Simulation summary

We ran BEEF-vdW on InNZr3 in Pm-3m (-1% [001] uniaxial strain) and found that its theoretical band gap is 0.00 eV. When CdIn4La4Li3Mg4 in P-43m is calculated with PBEsol (remark: without LO-TO splitting), the ω_max(Γ) is 270 cm^-1. When K2Zn3Cd5P2As4 in Fmm2 is calculated with HSE06, the formation energy from the elements is -0.29 eV/atom. We ran PBEsol on Al5NbPtRu5 in I-4m2 and found that its second-order elastic constant C33 is 380.3 GPa, its second-order elastic constant C44 is 117.4 GPa, its νH is 0.277, its polycrystalline P-wave velocity is 6.418 km/s, its polycrystalline transverse sound velocity is 3.567 km/s and its θD from elastic constants is 494.6 K.